| formula | symmetry | system | method | remark | substitution energy [eV] |
|---|---|---|---|---|---|
| Si$_2$GeSn | R3m | C at the Sn position (C$_{\mathrm{Sn}}$) (site 1 of 2), 1 of 8 replaced | vdW-DF2 | doubtful: it includes the strain energy of another functional's geometry | 1.77 |